{"compound": "gas-phase reaction WCl2(NMe2)4 → WCl2(NMe2)3 + NMe2", "method": "a collision-limit estimate on r2SCAN-D4//PBE0-D3(BJ)", "remark": "not checked against measurements", "maximum possible log10 k∞ at 200 °C, k∞ in s⁻¹": -0.5}
{"compound": "rupture of the Si-N bond of Si(NHSiH3)2(NH2)-NH2 (cluster model of silicon nitride) in aqueous solution by the anion HO2⁻ with its O-O bond kept", "system": "3 additional explicit water molecules, 1 M etchant, associative mechanism", "method": "ωB97M-V/SMD//B3LYP-D4", "remark": "this method missed its lab check; the change with temperature is unreliable; ωB97M-V's Si-N barriers are far below those from measured etch rates", "ΔG‡ at 80 °C (maximum rise in G from the reactants or any prior minimum) [kJ mol⁻¹]": 48.3, "log10 of the Eyring rate constant per bond (s⁻¹) at 80 °C and 1 M etchant": 5.7}